Simulation summary

Compound  Space group  System  Theory  Result
RuP  Cmcm  -  HSE12s+SOC  calculated bandgap 0.00 eV
SnTaTiHf  P4mm  -  r²SCAN  density of states within about 0.2 eV of the Fermi energy 0.599 states/eV per atom; mean Fermi velocity ⟨v_F⟩ 4.104 10⁵ m/s; polarization-averaged intraband plasma energy 3.862 eV; ħω_p,ab 3.902 eV; free-carrier plasma energy in the c direction 3.780 eV; mean ρ_0 × λ over crystal directions 14.97 10⁻¹⁶ Ω m²
Ta4Mo3  P6/mmm  -  r²SCAN  density 13.77 g/cc; mean nearest-neighbour distance 2.690 angstrom; lattice constant a 5.139 angstrom; c lattice constant 5.334 angstrom; average bond length from Mo to its 4 closest atoms 2.570 angstrom
Hg7S3SeTe3  R3m  using the Cd7S3SeTe3 cell parameters  PET-OMat-S (machine-learned potential)  lowest optical phonon frequency at Γ (imaginary shown as negative) 12.17 cm^-1